DFT results

## TiTa$_2$Mo$_3$ [P4/mmm]
DFT-LDA results
remark: doubtful: it includes the strain energy of another functional's geometry
energy of formation: -0.13 eV/atom

## Sn3Ge2S2Se8 [P-3m1], Cl substituting for S, 1 in 6
rVV10 results
lattice constant a: 3.860 Å
lattice constant c: 29.03 Å
mean distance from the doped site to its 3 nearest neighbours: 2.853 Å
change in volume per atom: 0.768 %

## TaPd3 [Pmmn], (100) surface, 9.1 Å film
r²SCAN+SOC results
density of states within about 0.2 eV of the Fermi level: 0.655 states/eV per atom

## La$_5$Ag$_4$Sn [P4/mmm]
r²SCAN results
energy of formation: -0.37 eV/atom

## TiS$_3$ [Cmcm], 2D sheet, 2L
HSE06+D3 results
cleavage energy: 0.28 J/m2

## (10$\bar{1}$0)-oriented BaLa$_2$Se$_3$ surface [P$\bar{3}$m1], 7.5 Å slab
HSE results
density of states within about 0.2 eV of the Fermi level: 0.690 states/eV per atom

## (0 0 1)-oriented Ag$_3$Cu surface [P4/nmm], 15.3 Å slab
SevenNet-0 (machine-learned potential) results
surface energy: 0.85 J/m2

## PdAsS [P2$_1$3], Br atom occupying a S lattice site, on 1 of 8 sublattice sites
r²SCAN results
density of states within about 0.4 eV of the Fermi level: 0.374 states/eV per atom

## Sr$_2$TiOsO$_6$ [Fm$\bar{3}$m], F atom occupying an O lattice site, on 1 of 18 sublattice sites
HSE results
remark: doubtful: the cell isn't fully relaxed
substitution energy: -1.28 eV

## epsilon-Fe$_5$Al$_8$, Bi atom occupying a Fe lattice site (13-fold site), on 1 of 10 sublattice sites
DFT-LDA results
density of states within about 0.4 eV of the Fermi level: 0.704 states/eV per atom
spin polarisation near the Fermi level: -41.84 %
net spin moment of the cell: 10.93 μB
largest spin moment on one atom: 1.665 μB

## In6AlGa3P4As6 [Pm]
GGA-PBEsol results
volume: 24.9 Å³/atom

## (11$\bar{2}$0)-oriented Hf$_3$Ti$_2$In$_3$ surface [P6$_3$/mcm], 8.2 Å slab
HSE results
density of states within about 0.2 eV of the Fermi level: 0.946 states/eV per atom